{"formula": "the reaction Zn(C2H5)(hfac)* → Zn(C2H5)* + hfac* on Ru(0001)", "case": "hfac: hexafluoroacetylacetonate", "xc": "r²SCAN+rVV10//rev-vdW-DF2", "remark": "the same calculation in rev-vdW-DF2 missed its lab check; the saddle has no imaginary mode on a rigid slab", "activation energy (Ea) relative to the adsorbed reactant state [eV]": 0.27, "ETS − E(gas-phase reactant) [eV]": -3.41}
{"formula": "bare Si(001)-(2×1) surface, biaxial strain −3.0%", "case": "reaction N (adatom) + Si (top layer) → N (top layer) + Si (adatom) (an adatom's exchange into the top layer), 2.22 nm² cell", "xc": "rev-vdW-DF2//r²SCAN+rVV10", "remark": "not checked against measurements", "activation energy barrier (Ea) [eV]": 0.78, "reverse activation energy [eV]": 0.87}
{"formula": "WSi2", "case": "step along [1-11] on the (110) surface, C11b structure, unreconstructed, one layer high, from the vicinal (2 1 -1) surface with terraces 5.9 Å wide, second lowest-energy edge termination in PBEsol at midway chemical potentials, whose least coordinated atom is Si with 5 neighbours, with 1 more Si atom per period than the crystal and its terraces would have, for the Si atom with 8 neighbours within 3.13 Å", "xc": "PBEsol", "displacement Δz from the ideal bulk site along the outward normal of the vicinal surface [angstrom]": -0.02, "average change from bulk in the lengths of bonds to neighboring atoms [%]": -0.5}
{"formula": "Hf0.5Zr0.5O2:Sc,Ta (12.5 and 12.5 cat%, respectively) in the monoclinic P21/c phase", "case": "stress-free, one quasi-random Hf12Zr12Sc4Ta4O64 cell", "xc": "r2SCAN", "remark": "not checked against measurements", "E − E_Pca2_1 [meV per formula unit]": -56.7}